Simulation summary

wurtzite GaN [P63mc], interstitial Mo, net spin 3 μB at charge +3 and 2 μB at charge +2 | HSE06 + one-dimensional multiphonon theory (remark: from an extrapolated curve; other routes probably dominate; such values missed their lab check badly, and real capture can be far faster) | σn (direct multiphonon, 300 K, q = +3): 1.8e-17 cm² | σn (direct multiphonon, 150 K, q = +3): 8.5e-18 cm² | σn (direct multiphonon, 450 K, q = +3): 4.9e-17 cm² | direct multiphonon electron capture coefficient at 300 K for the defect in charge state +3: 4.7e-10 cm³/s | activation energy of the electron capture cross-section near 300 K, charge state +3: 0.05 eV